With PBEsol on HSE06 geometries, we obtain for a vacancy of P next to interstitial H in zinc-blende GaP in F-43m (charge -1, spin 1/2, about Cs symmetry, nucleus: Ga with 1 H at 2.29 Å and 3 P at 2.39 to 2.40 Å, with the most spin) a Voronoi spin population of the atom of 0.297 electrons. With HSE, we obtain for B on Si's site next to P on Si's site in Si2N2O in Cmc21 (charge +1, spin 1/2, about C1 symmetry, nucleus: Si with 1 O at 1.61 Å and 3 N at 1.70 to 1.82 Å, 1.82 Å from the atom with the most spin) (remark: not fully relaxed) a Voronoi spin population of the atom of -0.004 electrons, an integrated s spin density inside the atomic PAW sphere of -0.003 electrons, a p-orbital spin population in the atom's PAW sphere of -0.008 electrons and a d-orbital spin population in the atom's PAW sphere of 0.001 electrons. With r²SCAN on HSE06 geometries, we obtain for Zn on Si's site in 3C-SiC in F-43m (3C polytype, charge 0, spin 1, about C3v symmetry, nucleus: C with 4 Si at 1.89 to 1.90 Å, 2.96 Å from the atom with the most spin, mean of 6 alike) a Voronoi spin population of the atom of 0.049 electrons. With DD-PBE0 on HSE06 geometries, we obtain for a Si-on-Hf antisite next to an Al substitutional on Si in zircon-type HfSiO₄ (charge 0, spin 1/2, about C1 symmetry, nucleus: Si with 6 O at 1.78 to 1.93 Å and 1 Si at 2.62 Å, part of the defect, 1.78 Å from the atom with the most spin) (remark: a lower, rearranged state exists) a Voronoi spin population of the atom of -0.008 electrons. With PBEsol on HSE06 geometries, we obtain for an Y substitutional on Ge next to a F substitutional on O in quartz-type GeO₂ (charge -1, spin 1/2, about C1 symmetry, nucleus: F with 1 Y at 2.16 Å and 1 Ge at 2.17 Å, part of the defect, 2.17 Å from the atom with the most spin) (remark: this charge is never the stable one) a Voronoi spin population of the atom of 0.126 electrons. With DD-PBE0 on HSE06 geometries, we obtain for a Zr substitutional on Hf next to an Y substitutional on Hf in monoclinic HfO₂ in P2₁/c, No. 14 (charge +1, spin 1, about C1 symmetry, nucleus: Hf with 7 O at 2.08 to 2.15 Å, 2.15 Å from the atom with the most spin) a Voronoi spin population of the atom of -0.030 electrons. Calculations on H at an interstitial site next to a La substitutional on Zr in ZrHfO₄ in Pc, No. 7 (polar orthorhombic phase, Hf and Zr in alternate (001) planes, charge -1, spin 1/2, about C1 symmetry, nucleus: Zr with 7 O at 2.12 to 2.38 Å and 1 H at 2.43 Å, with the most spin) with HSE (remark: this charge is never the stable one) yield a Voronoi spin population of the atom of 0.446 electrons, an integrated s spin density inside the atomic PAW sphere of 0.037 electrons, a p-orbital spin population in the atom's PAW sphere of -0.001 electrons, a d-orbital spin population in the atom's PAW sphere of 0.340 electrons and a f component of the site's PAW-sphere spin magnetisation of 0.001 electrons. Calculations on a Ge substitutional on La next to a F substitutional on O in A-La₂O₃ (charge -1, spin 1/2, on the O site with 4 La at a mean 2.39 Å, about C1 symmetry, nucleus: La with 7 O at 2.35 to 2.81 Å, 3.9 Å from the atom with the most spin) with PBEsol on HSE06 geometries (remark: this charge is never the stable one) yield a Voronoi spin population of the atom of 0.008 electrons. With HSE, we obtain for a S substitutional on As next to a Ga-on-As antisite in cubic GaAs (charge +1, spin 1, about Cs symmetry, nucleus: Ga with 4 Ga at 2.39 to 2.52 Å, part of the defect and with the most spin) (remark: the ground state is unsure) a Voronoi spin population of the atom of 0.491 electrons, an integrated s spin density inside the atomic PAW sphere of -0.002 electrons, a p-orbital spin population in the atom's PAW sphere of 0.414 electrons and a d-orbital spin population in the atom's PAW sphere of 0.021 electrons. With r²SCAN on HSE06 geometries, we obtain for Sn on a lattice site next to Au on a lattice site in diamond cubic Si (charge +1, spin 1, about C3v symmetry, nucleus: Si with 3 Si at 2.34 to 2.36 Å and 1 Au at 2.42 Å, 2.42 Å from the atom with the most spin, mean of 3 alike) (remark: the ground state is unsure) a Voronoi spin population of the atom of 0.231 electrons. With PBEsol on HSE06 geometries, we obtain for an Ir substitutional on Al in sapphire (Al₂O₃) (charge +1, spin 1/2, about C3 symmetry, nucleus: Ir with 6 O at 1.97 to 1.99 Å, part of the defect and with the most spin) a Voronoi spin population of the atom of 0.616 electrons. Calculations on F at an interstitial site next to a Li substitutional on Ga in hexagonal GaN (charge -2, spin 1/2, about Cs symmetry, nucleus: F with 1 Li at 1.76 Å, part of the defect, 2.18 Å from the atom with the most spin) with r²SCAN on HSE06 geometries yield a Voronoi spin population of the atom of 0.088 electrons. With PBEsol on HSE06 geometries, we obtain for a Pd substitutional on Zn in wurtzite ZnO (charge +2, spin 1, about C3v symmetry, nucleus: Pd with 5 O at 1.99 to 2.01 Å, part of the defect and with the most spin) a Voronoi spin population of the atom of 0.811 electrons. With DD-PBE0 on HSE06 geometries, we obtain for Hg on a lattice site in diamond-cubic Ge (at the measured lattice, charge 0, spin 1, about C3v symmetry, nucleus: Ge with 3 Ge at 2.42 to 2.44 Å and 1 Hg at 2.57 Å, 2.57 Å from the atom with the most spin, mean of 3 alike) (remark: the ground state is unsure; probably depends on the cell's size; sensitive to the k-mesh) a Voronoi spin population of the atom of 0.146 electrons. Calculations on an Ag substitutional on Si in zinc blende SiGe in F-43m, No. 216 (an ordered alloy, charge +1, spin 1, about Cs symmetry, nucleus: Ge with 3 Si at 2.38 to 2.39 Å and 1 Ag at 2.52 Å, with the most spin) with DD-PBE0 on HSE06 geometries yield a Voronoi spin population of the atom of 0.248 electrons. With r²SCAN on HSE06 geometries, we obtain for C on O's site next to Fe on Ga's site in beta-Ga2O3 in C2/m (charge +3, spin 2, on the Ga site with 6 O at a mean 2.00 Å and the O site with 3 Ga at a mean 1.87 Å, about Cs symmetry, nucleus: Fe with 3 O at 1.97 to 2.15 Å and 1 C at 2.49 Å, part of the defect and with the most spin) a Voronoi spin population of the atom of 3.578 electrons.